Q: What does DFT (PBE) give for a (001) slab of rock-salt TiN (space group Fm-3m) (slab thickness = 10.5 Å) (remark: doubtful: it includes the strain energy of another functional's geometry)?
A: The surface energy per unit area is 1.14 J m⁻².